* wurtzite GaN (11-20) slab model (space group P63mc, 10 cation layers, no substrate), 1 H2O adsorbed on each surface per 29 Å² cell: r²SCAN on r²SCAN+rVV10 geometries (remark: not checked against measurements) E − E(bulk P63mc wurtzite + free H2O) at 0 K 141.7 meV per cation
* wurtzite AlN (11-20) slab model (space group P63mc, 10 cation layers, no substrate), 3 H2O adsorbed on each surface per 27 Å² cell: PBEsol on r²SCAN+rVV10 geometries (remark: not checked against measurements) E − E(bulk P63mc wurtzite + free H2O) at 0 K -360.9 meV per cation